Crystal & Space group & Case & Theory & Computed smallest valence-to-conduction band gap at the same k-point [eV] & measured \\
\hline
CsTaAs2O8 & C2/m, no. 12 & -0.5% (010) biaxial strain & DFT (LDA) & 3.138 & - \\
rock-salt ZnO & Fm-3m, no. 225 & uniaxial ε_[001] = +1.5%, ε⊥ = 0 & PBEsol+D3 & 2.039 & unstrained ZnO (P63mc): band gap = 3.2 eV (bulk) \\
InGaSSe & R3m & - & evGW@r2SCAN & 1.898 & - \\
Sr4CaO5 & I4/m, no. 87 & - & DFT-PBEsol & 3.297 & - \\